Calculated properties

NbTl3S4 (I-43m) was studied in DFT (r2SCAN), where its lattice constant a equals 7.731 Å, its density ρ equals 5.996 g/cm³ and its mean nearest-neighbour distance equals 2.611 Å.